Computed values

Calculations on Si(110) (Fd-3m) on an InGaN2(100) (Pmc2_1) [wurtzite (11-20)] substrate with r2SCAN+rVV10 with HSE06 band edges yield a valence band offset (Si relative to InGaN2) of 0.94 eV and a conduction band offset (Si relative to InGaN2) of 0.46 eV. With r2SCAN+rVV10 with HSE06 band edges, we obtain for R-3m NaErS2(0001) on Fm-3m SrTe(100) (remark: 4f levels left out) a valence band offset (NaErS2 relative to SrTe) of -0.41 eV and a conduction band offset (NaErS2 relative to SrTe) of 0.53 eV. With r2SCAN+rVV10 with HSE06 band edges, we obtain for Ba2In2O5(100) (Ima2) on a BaTiO3(010) (Amm2) substrate a valence band offset (Ba2In2O5 relative to BaTiO3) of 1.68 eV and a conduction band offset (Ba2In2O5 relative to BaTiO3) of 0.35 eV. With r2SCAN+rVV10 with dielectric-dependent hybrid r2SCAN band edges, we obtain for SrF2(110) (Fm-3m) on a GaAs(110) (F-43m) substrate (remark: this method missed its lab check) a valence band offset (SrF2 relative to GaAs) of -8.62 eV and a conduction band offset (SrF2 relative to GaAs) of 2.40 eV. With r2SCAN+rVV10 with HSE06 band edges, we obtain for In4Te3(010) (Pnnm) on an AlSb(110) (F-43m) substrate a valence band offset (In4Te3 relative to AlSb) of 0.43 eV and a conduction band offset (In4Te3 relative to AlSb) of -0.66 eV. Calculations on Pnnm PtO2(010) on Ia-3 Dy2O3(110) with r2SCAN+rVV10 with HSE06 band edges (remark: 4f levels left out) yield a valence band offset (PtO2 relative to Dy2O3) of -0.25 eV and a conduction band offset (PtO2 relative to Dy2O3) of -3.63 eV. With r2SCAN+rVV10 with HSE06 band edges, we obtain for InGaSb2(100) (P-4m2) [zincblende (110)] on a HgCdTe2(112) (P-4m2) [zincblende (110)] substrate, lattice match 4 (remark: not checked against measurements) a valence band offset (InGaSb2 relative to HgCdTe2) of 0.41 eV and a conduction band offset (InGaSb2 relative to HgCdTe2) of 0.09 eV. Calculations on I4/mcm SrS2(112) on I-42d CuAlTe2(110) with r2SCAN+rVV10 with HSE06 band edges yield a valence band offset (SrS2 relative to CuAlTe2) of -0.77 eV and a conduction band offset (SrS2 relative to CuAlTe2) of -0.51 eV. Calculations on CdZnTe2(001) (P-4m2) [zincblende (100)] on an AgInTe2(001) (I-42d) substrate, lattice match 4 with r2SCAN+rVV10 with HSE06 band edges (remark: not checked against measurements) yield a valence band offset (CdZnTe2 relative to AgInTe2) of -0.24 eV and a conduction band offset (CdZnTe2 relative to AgInTe2) of 0.49 eV. Calculations on Fd-3m ZnGa2O4(100) on Ima2 Ba2In2O5(100) with r2SCAN+rVV10 with HSE06 band edges yield a valence band offset (ZnGa2O4 relative to Ba2In2O5) of 0.11 eV and a conduction band offset (ZnGa2O4 relative to Ba2In2O5) of 2.35 eV. With r2SCAN+rVV10 with HSE06 band edges, we obtain for GaN(110) (F-43m) on a BaTiO3(110) (P4mm) substrate a valence band offset (GaN relative to BaTiO3) of 1.63 eV and a conduction band offset (GaN relative to BaTiO3) of 1.35 eV. With r2SCAN+rVV10 with HSE06 band edges, we obtain for Ba3P2O8(0001) (R-3m) on a TiO2(101) (P4_2/mnm) substrate a valence band offset (Ba3P2O8 relative to TiO2) of 2.08 eV and a conduction band offset (Ba3P2O8 relative to TiO2) of 5.77 eV. Calculations on CoAsS(010) (Pca2_1) on a PbSb2O6(10-12) (P-31m) substrate with r2SCAN+rVV10 with HSE06 band edges yield a valence band offset (CoAsS relative to PbSb2O6) of 0.92 eV and a conduction band offset (CoAsS relative to PbSb2O6) of -0.51 eV. In experiments on the interface of Si with GaAs, the valence band offset is 0.05 eV (Si's edge is the higher, Si overlayer on f substrate, photoemission). With r2SCAN+rVV10 with dielectric-dependent hybrid r2SCAN band edges, we obtain for F-43m GaAs(110) on Fd-3m Si(110) a valence band offset (GaAs relative to Si) of 0.04 eV. With r2SCAN+rVV10 with HSE06 band edges, we obtain for CdS(100) (F-43m) on a BaGeO3(001) (P2_12_12_1) substrate a valence band offset (CdS relative to BaGeO3) of 1.69 eV and a conduction band offset (CdS relative to BaGeO3) of -1.71 eV. Calculations on AlSb(111)B (F-43m) on a BaAl2O4(0001) (P6_322) substrate with r2SCAN+rVV10 with HSE06 band edges yield a valence band offset (AlSb relative to BaAl2O4) of 3.51 eV and a conduction band offset (AlSb relative to BaAl2O4) of -0.57 eV. With HSE06 hybrid DFT, we obtain for ZnSiAs2(100) (I-42d) on an AlGaAs2(001) (P-4m2) [zincblende (100)] substrate, lattice match 4 (remark: not checked against measurements) a valence band offset (ZnSiAs2 relative to AlGaAs2) of 0.12 eV and a conduction band offset (ZnSiAs2 relative to AlGaAs2) of 0.05 eV. Calculations on KInTe2(211) (I4/mcm) on a GdInO3(10-10) (P6_3cm) substrate with r2SCAN+rVV10 with HSE06 band edges (remark: 4f levels left out) yield a valence band offset (KInTe2 relative to GdInO3) of 1.78 eV and a conduction band offset (KInTe2 relative to GdInO3) of -0.15 eV. With HSE06 hybrid DFT, we obtain for BeTe(110) (F-43m) on a CdSnP2(110) (I-42d) substrate (remark: not checked against measurements) a valence band offset (BeTe relative to CdSnP2) of 0.11 eV and a conduction band offset (BeTe relative to CdSnP2) of 1.29 eV. With r2SCAN+rVV10 with HSE06 band edges, we obtain for CuGaTe2(110) (I-42d) on a ZnSnAs2(110) (I-42d) substrate (remark: not checked against measurements) a valence band offset (CuGaTe2 relative to ZnSnAs2) of 0.08 eV and a conduction band offset (CuGaTe2 relative to ZnSnAs2) of 0.64 eV. Calculations on Ca2Ta2O7(110) (Fd-3m) on an Au2O3(010) (Fdd2) substrate with r2SCAN+rVV10 with HSE06 band edges yield a valence band offset (Ca2Ta2O7 relative to Au2O3) of 0.68 eV and a conduction band offset (Ca2Ta2O7 relative to Au2O3) of 1.89 eV. With r2SCAN+rVV10 with HSE06 band edges, we obtain for ZnTe(110) (F-43m) on an AlInAs2(100) (P-4m2) [zincblende (110)] substrate, lattice match 3 (remark: this method missed its lab check) a valence band offset (ZnTe relative to AlInAs2) of -0.07 eV and a conduction band offset (ZnTe relative to AlInAs2) of 0.57 eV. With r2SCAN+rVV10 with HSE06 band edges, we obtain for I-4 ZnIn2Se4(100) on P4/nmm ThOS(001) a valence band offset (ZnIn2Se4 relative to ThOS) of 0.40 eV and a conduction band offset (ZnIn2Se4 relative to ThOS) of 0.37 eV. Calculations on F-43m TaRuSb(100) on I4/mmm Sr2TiO4(001) with r2SCAN+rVV10 with HSE06 band edges yield a valence band offset (TaRuSb relative to Sr2TiO4) of 2.17 eV and a conduction band offset (TaRuSb relative to Sr2TiO4) of -0.12 eV.